compound, symmetry, system, functional, calculated band gap [eV], expt.
vanadium(III) oxychloride (VOCl), "Pmmn, #59", +2.25% biaxial strain in the (001) plane, r2SCAN+rVV10, 0.2, unstrained VOCl (Pmmn): band gap 2.0 eV
CsK4, "C2/m, #12", -, RPBE, 0.0, -
InGa2N3, "P3m1, #156", -, GGA-PBE, 0.3, -
Ta2SbVO10, Pm, -, GGA-PBE, 0.8, -
ThNi2P2, "P4/nmm, #129", +0.75% biaxial strain in the (100) plane, r2SCAN+rVV10, 0.0, -
Zn2SSe, "P3m1, #156", -, HSE, 2.7, -
Cu5AuSn2, "Amm2, #38", -0.5% biaxial strain in the (010) plane, GGA-PBEsol, 0.0, -
Ti5Nb2N7, "C2/m, #12", C2/m order with 48% unlike pairs, GGA-PBEsol, 0.0, -
TiCoNi3Si10, "R3m, #160", -, GGA-PBE, 0.0, -
Ag2Ga2SeSTe2, -, sheet, GGA-PBEsol, 0.0, -
HfZrS4, -, "sheet, +6% biaxial strain in its plane", PBE0@PBE, 3.5, -
KAuO2, P-3m1, on the lattice of AgAuO2, GGA-PBE, 0.0, -